Computed values

crystal	symmetry	case	theory	mean distance to the nearest neighbour [Å]	distance between the film's outermost nuclei [Å]	shortest distance between two atoms [Å]
tetragonal ordered Nb$_2$W$_{0.5}$Mo$_{2.5}$(110)	P4/mmm, no. 123	6.8 Å film	r²SCAN	2.720	4.499	2.627